Simulation summary

## Mg2MoN3 [C2/c]
SevenNet-l3i5 (machine-learned potential) results
volume: 12.0 Å³ per atom

## Sc3PtZn2 [P-3m1]
MS-B86bl results
volume: 18.4 Å³ per atom